Simulation summary

formula; symmetry; case; functional; result
Ag2O; -; thin (111)-oriented layer, approximately 11 Å thick, with S on the outermost O sites; PBEsol; electron affinity (EA) 4.58 eV
Au4Ag; C2/m, no. 12; -; PBE+D3; N(E) within ~0.2 eV of E_F 0.273 states/eV per atom
chalcopyrite ZnGeP2; I-42d; (110) surface, 3.9 Å film; LDA; ionization potential (IP) 5.88 eV
W2AlN; P63/mmc; -; PBE; N(E) within ~0.4 eV of E_F 0.563 states/eV per atom